1. Ba2HfTiO6 [P4/mmm]: r²SCAN ρ 7.27 g/cc, energy relative to the most stable decomposition products 13 meV atom⁻¹, atomization energy per atom 6.73 eV per atom